{"formula": "C-type yttrium oxide", "case": "aluminum replacing yttrium paired with an oxygen vacancy (Al_{Y}–V_{O}), charge -1, spin 1/2, on the Y site with 6 O at a mean 2.28 Å, about C1 symmetry, nucleus: Y with 5 O at 2.24 to 2.36 Å, with the most spin", "xc": "HSE06", "remark": "hardly checked against measurements for such a metal; the orbital term is left out, and may be large; the isotropic part lacks core polarization", "isotropic hyperfine constant a of yttrium-89 [MHz]": -17.4, "axial component b of the ⁸⁹Y hyperfine tensor (where A∥ = a + 2b) [MHz]": -4.07}